| Crystal | System | Method | Remark | Δ(mean ΔBE O 1s − Zn 2p) vs crystalline ZnO, highest among 7 quenched samples [eV] | 1-sigma scatter of the change in the average XPS binding energy difference O 1s − Zn 2p (7 quenched samples) [eV] |
|---|---|---|---|---|---|
| amorphous indium zinc oxide with an atomic In:Zn ratio of 1:3 | defect-free | HSE06 ΔSCF on r²SCAN geometries | such values missed their lab check; a learned potential made the glass | -0.41 | 0.05 |